DFT results

Compound & Space group & Functional & Remark & K$_0$ [GPa] \\
\hline
tetragonal Rh-Pt compound RhPt$_3$ & P4/mmm & GGA-PBEsol & - & 291 \\
W2V2Si3Ge & Pm & GGA-PBEsol & - & 200 \\
tetragonal Mg-Sc-Cu compound MgSc$_3$Cu$_2$ & P4/mmm & PET-MAD-S 1.6 (machine-learned potential) & - & 61 \\
cubic Mg-Ag compound MgAg$_5$ & F-43m & MACE-MPA-0 (machine-learned potential) & - & 69 \\
Ni3PtAs8 & R-3 & SevenNet-l3i5 (machine-learned potential) & - & 124 \\
NaIBr6 & R-3 & HSE & - & 9 \\
KGaH2 & Cmcm & GGA-PBEsol & - & 21 \\
LaPtP & P-6m2 & PET-OMAD-S (machine-learned potential) & - & 125 \\
tetragonal Mg-Ni compound Mg$_5$Ni & P4/mmm & PET-OMat-S (machine-learned potential) & - & 43 \\
tetragonal Ti-Al-Sn compound Ti$_2$AlSn & I-4m2 & GGA-PBEsol & - & 118 \\
monoclinic hafnium tantalum tungsten carbide (HfTaW$_4$C$_4$) & P2/m & PET-OMat-S (machine-learned potential) & - & 293 \\
Ba2Mg3Ag & R-3m & SevenNet-l3i5 (machine-learned potential) & - & 23 \\
cubic tin lead telluride (Sn$_3$PbTe$_4$) & Pm-3m & GGA-PBEsol & - & 47 \\
trigonal Hg$_2$Zn$_4$SeTe$_5$ & P3m1 & Stillinger-Weber (force field) & - & 50 \\
RhAl7 & P4/mmm & GGA-PBEsol & - & 109 \\
Pb4P2IBr & P2/m & PET-MAD-S 1.6 (machine-learned potential) & - & 38 \\
Gd3ScS & Pm-3m & HSE & - & 56 \\
rhombohedral In$_2$Ga$_3$AsSb$_4$ & R3m & GGA-PBEsol & - & 50 \\
rhombohedral Mg-Ni-In compound Mg$_2$Ni$_3$In & R-3m & PET-OMat-S (machine-learned potential) & - & 100 \\
monoclinic Li$_2$In$_2$TeSe$_3$ & C2 & MACE-MPA-0 (machine-learned potential) & - & 28 \\
monoclinic Y$_4$S$_2$TeSeH$_4$ & C2/m & GGA-PBEsol & - & 89 \\
monoclinic Ag$_2$HgGeTe$_2$S$_2$ & C2 & MACE-MPA-0 (machine-learned potential) & - & 37 \\
tetragonal Hf-W-Sn compound HfWSn & I4/mmm & PET-MAD-S 1.6 (machine-learned potential) & - & 130 \\
Ta4NbTiC3 & P3m1 & MACE-MPA-0 (machine-learned potential) & - & 249 \\
hexagonal magnesium hafnium indium nitride (MgHf$_4$InN$_2$) & P-6m2 & PET-MAD-S 1.6 (machine-learned potential) & - & 118 \\
monoclinic magnesium beryllium selenide (MgBeSe$_2$) & Cm & r²SCAN & - & 63 \\
TiVMo2O6 & R3 & PET-OMat-S (machine-learned potential) & doubtful: the cell is unstable against strain in DFT & 165 \\
tetragonal Ti-Nb-Ru compound TiNb$_2$Ru$_3$ & P4/mmm & PET-OMat-S (machine-learned potential) & - & 219 \\
tetragonal V-Ir-Al compound V$_2$Ir$_3$Al & P4/mmm & GGA-PBEsol & - & 279 \\
tetragonal HgMgC$_4$N$_4$S$_4$ & I-4 & GGA-PBEsol & - & 5 \\
orthorhombic Au-Ag-Zn compound Au$_2$AgZn & Cmmm & GGA-PBEsol & - & 141 \\
cubic W-Ti compound W$_3$Ti & Pm-3n & GGA-PBEsol & - & 261 \\